DFT results

DFT (LDA) run on KS8 [I-4m2] finished: density of states within about 0.2 eV of the Fermi energy = 0.366 states/eV per atom
vdW-DF-C09 run on Ag₂Zn₃ [No. 166] finished: density of states within about 0.2 eV of the Fermi energy = 0.206 states/eV per atom
DFT-r2SCAN run on Co₅Pd [No. 164], external pressure of 10 GPa finished: density of states within about 0.2 eV of the Fermi energy = 0.762 states/eV per atom, DOS spin polarization near EF = -63.34 %, maximum spin magnetic moment on a single atom = 1.977 μB
rev-vdW-DF2 run on TiNbSi₂ [No. 71], using the TiVSi₂ cell parameters finished: density of states within about 0.2 eV of the Fermi energy = 0.477 states/eV per atom, average vF = 5.545 10⁵ m/s
DFT-r2SCAN run on Nb₂Pd [No. 129] finished: density of states within about 0.2 eV of the Fermi energy = 0.791 states/eV per atom
DFT-PBEsol run on Hf2PdAg [Fm-3m] finished: density of states within about 0.2 eV of the Fermi energy = 1.063 states/eV per atom, average vF = 3.897 10⁵ m/s
HSE12 run on HfAuAl [No. 194] finished: density of states within about 0.2 eV of the Fermi energy = 0.324 states/eV per atom, Hill-averaged shear modulus GH = 80.20 GPa, E_VRH = 203.2 GPa, elastic modulus C11 = 271.8 GPa, elastic modulus C12 = 94.53 GPa, elastic modulus C13 = 103.1 GPa
BLYP run on TiPH [No. 216] finished: density of states within about 0.2 eV of the Fermi energy = 0.712 states/eV per atom, average vF = 2.200 10⁵ m/s